1 Hf_Mg + 1 V_Mg in 16-formula-unit rock-salt MgO, lowest arrangement found, stress-free, space group I4/mmm, pseudocubic axes a ≤ b ≤ c by PBEsol on r2SCAN+rVV10 geometries (remark: not checked against measurements) → avg. Mg Born effective charge (BEC, aa component) 1.99 e, site-averaged b-axis Born effective charge of magnesium 1.99 e, mean Z*_cc(Mg) 1.99 e, avg. Hf Born effective charge (BEC, aa component) 4.65 e, site-averaged b-axis Born effective charge of hafnium 4.65 e, mean Z*_cc(Hf) 4.43 e